Computed values

NbFe5 (F-43m); r2SCAN; intraband plasma frequency: 3.73 eV; Fermi velocity vF (rms): 3.40 ×10⁵ m/s; resistivity–mean free path product (ρλ): 12.6 ×10⁻¹⁶ Ω m²; degree of transport spin polarisation: 6 %
Sr4Au2In5 (P2/m); r2SCAN; intraband plasma frequency: 3.92 eV; Fermi velocity vF (rms): 6.00 ×10⁵ m/s; resistivity–mean free path product (ρλ): 21.2 ×10⁻¹⁶ Ω m²; minimum plasma frequency: 3.06 eV; largest principal plasma frequency: 5.09 eV; figure of merit ρλ along the optimal transport axis: 14.0 ×10⁻¹⁶ Ω m²
ScRu2RhC (P4/mmm); r2SCAN; intraband plasma frequency: 4.27 eV; Fermi velocity vF (rms): 4.97 ×10⁵ m/s; resistivity–mean free path product (ρλ): 14.0 ×10⁻¹⁶ Ω m²; minimum plasma frequency: 3.64 eV; largest principal plasma frequency: 4.56 eV; figure of merit ρλ along the optimal transport axis: 12.6 ×10⁻¹⁶ Ω m²
La3CoAl3Ge2 (P-62m); r2SCAN; intraband plasma frequency: 2.05 eV; Fermi velocity vF (rms): 3.47 ×10⁵ m/s; resistivity–mean free path product (ρλ): 42.8 ×10⁻¹⁶ Ω m²; minimum plasma frequency: 1.91 eV; largest principal plasma frequency: 2.30 eV; figure of merit ρλ along the optimal transport axis: 33.4 ×10⁻¹⁶ Ω m²
Y2AgSi3 (Fmmm); r2SCAN; intraband plasma frequency: 2.78 eV; Fermi velocity vF (rms): 4.95 ×10⁵ m/s; resistivity–mean free path product (ρλ): 33.5 ×10⁻¹⁶ Ω m²; minimum plasma frequency: 2.63 eV; largest principal plasma frequency: 3.03 eV; figure of merit ρλ along the optimal transport axis: 29.1 ×10⁻¹⁶ Ω m²
Ba2AgAl7 (P-4m2); r2SCAN; intraband plasma frequency: 3.50 eV; Fermi velocity vF (rms): 5.57 ×10⁵ m/s; resistivity–mean free path product (ρλ): 24.1 ×10⁻¹⁶ Ω m²; minimum plasma frequency: 2.39 eV; largest principal plasma frequency: 3.93 eV; figure of merit ρλ along the optimal transport axis: 19.9 ×10⁻¹⁶ Ω m²
IrSnP (P21/c); r2SCAN; intraband plasma frequency: 3.10 eV; Fermi velocity vF (rms): 4.92 ×10⁵ m/s; resistivity–mean free path product (ρλ): 28.1 ×10⁻¹⁶ Ω m²; minimum plasma frequency: 2.43 eV; largest principal plasma frequency: 3.66 eV; figure of merit ρλ along the optimal transport axis: 20.1 ×10⁻¹⁶ Ω m²
CaRh2GaGe (I4mm); r2SCAN; intraband plasma frequency: 4.49 eV; Fermi velocity vF (rms): 6.03 ×10⁵ m/s; resistivity–mean free path product (ρλ): 15.1 ×10⁻¹⁶ Ω m²; minimum plasma frequency: 4.03 eV; largest principal plasma frequency: 5.29 eV; figure of merit ρλ along the optimal transport axis: 11.8 ×10⁻¹⁶ Ω m²
BaPtBi2 (Cmmm); r2SCAN+rVV10; intraband plasma frequency: 2.73 eV; Fermi velocity vF (rms): 7.84 ×10⁵ m/s; resistivity–mean free path product (ρλ): 54.4 ×10⁻¹⁶ Ω m²; minimum plasma frequency: 2.34 eV; largest principal plasma frequency: 3.31 eV; figure of merit ρλ along the optimal transport axis: 37.8 ×10⁻¹⁶ Ω m²
Sc2Nb4In3C3 (C2/c); r2SCAN; intraband plasma frequency: 2.27 eV; Fermi velocity vF (rms): 2.68 ×10⁵ m/s; resistivity–mean free path product (ρλ): 27.9 ×10⁻¹⁶ Ω m²; minimum plasma frequency: 1.81 eV; largest principal plasma frequency: 2.54 eV; figure of merit ρλ along the optimal transport axis: 22.9 ×10⁻¹⁶ Ω m²
Y3NiPd2 (P21/m); r2SCAN; intraband plasma frequency: 3.28 eV; Fermi velocity vF (rms): 3.56 ×10⁵ m/s; resistivity–mean free path product (ρλ): 17.5 ×10⁻¹⁶ Ω m²; minimum plasma frequency: 2.74 eV; largest principal plasma frequency: 3.84 eV; figure of merit ρλ along the optimal transport axis: 13.3 ×10⁻¹⁶ Ω m²
Ca3Rh3Ge8 (C2/m); r2SCAN; intraband plasma frequency: 2.94 eV; Fermi velocity vF (rms): 4.09 ×10⁵ m/s; resistivity–mean free path product (ρλ): 25.4 ×10⁻¹⁶ Ω m²; minimum plasma frequency: 2.16 eV; largest principal plasma frequency: 3.76 eV; figure of merit ρλ along the optimal transport axis: 16.3 ×10⁻¹⁶ Ω m²